r2SCAN+rVV10 gives a neutral Te atom on Ge's site in Cl-covered Ge(110) (A = 1.36 nm² per surface cell) (remark: includes the strain of a crowded layer; the dopant has lost some of that site's bonds) a mean length of the Te atom's bonds to the host (in the second atomic layer) of 2.66 Å.